Simulation summary

Within WC, PtCu₂ (No. 139) is found to have a density of states within about 0.2 eV of the Fermi energy of 0.389 states/eV per atom and a mean magnitude of the group velocity on the Fermi surface of 7.626 10⁵ m/s.